Simulation summary

Calculations on the ytterbium bromide YbBr<sub>2</sub> in P-3m1 with rev-vdW-DF2 (remark: 4f levels left out) yield a harmonic average of the effective mass of holes over crystal directions of 1.101 m0. With PBEsol, we obtain for the lead tin mercury sulfide Pb<sub>2</sub>Sn<sub>2</sub>HgS<sub>5</sub> in Cm (remark: doubtful) a harmonic average of the effective mass of holes over crystal directions of 0.233 m0.